Simulation summary

A C atom (bonded to H, 2 C and Sr; one of 10 alike) of gaseous bis(cyclopentadienyl)strontium (SrCp2) (isolated molecule) was studied in r2SCAN ΔSCF on r2SCAN+rVV10 geometries (remark: its lab check passed, but lacked some of these elements), where its C 1s XPS binding energy on the vacuum scale with single-line experimental calibration equals 289.48 eV, its C 1s chemical shift referenced to the carbon atom bonded to 4 H in the free CH4 molecule equals -1.36 eV, its initial-state term of ΔEB(C 1s) relative to C attached to 4 H in CH4 gas equals 0.13 eV and its final-state relaxation contribution to the C 1s chemical shift from carbon bonded to 4 hydrogen atoms in the free CH4 molecule equals -1.49 eV. A C atom (bonded to 2 H, C and S) of intact adsorbed EtSH on bare AlN(10-10) (coverage 1.08 per nm²) was studied in r2SCAN ΔSCF on r2SCAN+rVV10 geometries (remark: its lab check passed, but had no case like this; at best metastable, as a reacted form is lower), where its C 1s core-electron binding energy (CEBE) from the adsorbate-free substrate's vacuum level on a scale anchored to one measured line equals 291.00 eV.